[rev-vdW-DF2] CH3CO adsorbed on the Ru(10-11) surface: nearest-neighbour C_ads–Ru_surf distance = 2.10 Å, nearest-neighbour O_ads–Ru_surf distance = 2.08 Å, C-H bond length of the adsorbed species = 1.10 Å, adsorbate C–C bond length = 1.51 Å, C-O bond length of the adsorbed species = 1.39 Å
[r2SCAN+rVV10] hydroxylated m-ZrO2(-111) with 4.5 bridging OH/nm², band of the bend of OH bonded to two Zr (the lower in wavenumber of 2 such; 2 modes per cell) at the reacting site before the step O-H* + HfCl4 → O-HfCl3* + HCl, supercell cross-section 1.3 nm² (remark: such values missed their lab check in r2SCAN+rVV10): intensity-weighted band centre (harmonic) = 709 cm⁻¹, harmonic wavenumber after deuteration (H → D) = 525 cm⁻¹
[PBEsol] α-cristobalite SiO2(101) surface with 4.9 single silanol groups per nm², band of the O-H stretch of weakly hydrogen-bonded OH bonded to Si (one mode per cell) at the reacting site after the step O-H* + HfCp(NMe2)3 → O-Hf(C5H5)(NMe2)2* + HNMe2, supercell cross-section 1.6 nm² (remark: the product may have lower forms): mean bond distance of the stretching bonds = 0.980 Å
[rev-vdW-DF2] 5-atom Co cluster on the clean buckled-dimer Si(100)-p(2×2) surface, most stable cluster geometry obtained, surface reaction not included (remark: the same calculation in r2SCAN+rVV10 missed its lab check; an atom lies within the surface; may include a change of the surface itself; rests on an intact structure that is metastable against reacting with the surface; its magnetic state differs between methods): detachment energy of one atom to an isolated adatom = 0.57 eV
[r2SCAN] low-density amorphous InGaZnO4 (5.24 g/cm³), Ga atom (bonded to 4 O; 3.46 Å from the defect) at an O vacancy holding one H (charge -1; as H on metal; the missing O was bonded to 2 In and 1 Ga; nearest metals In at 1.6 Å, In at 2.0 Å, In at 2.9 Å, In at 3.5 Å and Ga at 3.5 Å) (remark: not checked against measurements; a learned potential made the glass; metals trap two of the electrons, and in HSE06 such forms are almost never as stable as charge +1; without the cell's charged background, about 0.2 eV higher per unit of positive charge; with the core hole its sign may differ): initial-state gallium 1s core-electron binding energy minus its mean value in the film without defects = -0.08 eV, initial-state Ga 1s core-level binding energy shift relative to the same atom in the defect-free structure = -0.24 eV
[r2SCAN+rVV10] P21/c HfO2, ε_xx = ε_yy = -3% referred to the polar phase's (011) plane, this phase's own lowest-energy orientation (remark: not checked against measurements): orientationally averaged static dielectric constant, clamped cell = 18.4, static permittivity normal to the film (at fixed strain, with its long axis at about 45° to the film's normal, its twofold axis in the film's plane and the normal within its acute angle) = 16.6, orientationally averaged ε_∞ = 4.55, smallest principal component of the clamped static dielectric tensor = 14.7, middle principal static relative permittivity at fixed strain = 18.3, highest principal static relative permittivity at constant strain = 22.2
[ωB97M-V//ωB97X-D3(BJ)] gaseous VO, name: vanadium monoxide: V(4s) character of the attached electron's orbital at the anion's equilibrium geometry = 78 %, residual weight of the relaxed anion's extra-electron orbital after projecting out the occupied free-atom shells = 16 %, RMS radius of the excess-electron orbital in the relaxed anion = 2.4 Å